formula; space group; system; functional; remark; isotropic principal value of the elastic dipole (positive if it expands the crystal) (charge +1, Fermi level at the valence band top) [eV]
MgO; Fm-3m; Au on Mg's site, in its lowest form at each charge; DD-r2SCAN; "the spin is unsure; the supercell may bias an open shell's anisotropy; not checked against measurements"; 8.1